Computed values

titanium trialuminide (#139), random distribution of Ti on the Al sublattice, D022 structure, 3.1 per 100 lattice sites (4% of the Al sites), ferromagnetic starting moments, static lattice, direction-averaged / PBEsol + Kubo-Greenwood (remark: relaxed without spin) / residual resistivity ρ_↑ of the spin channel parallel to the initial magnetic moments 150 μΩ-cm / spin-down residual resistivity (spin antiparallel to the initial moments) 150 μΩ-cm
RuAl (Pm-3m), randomly placed Al vacancies, 6.1 per 100 lattice sites, or 12% of the Al sites, begun with parallel moments, atoms at rest, averaged over directions / LDA + Kubo-Greenwood on PBEsol geometries (remark: relaxed without spin) / residual resistivity ρ_↑ of the spin channel parallel to the initial magnetic moments 77 μΩ-cm / spin-down residual resistivity (spin antiparallel to the initial moments) 77 μΩ-cm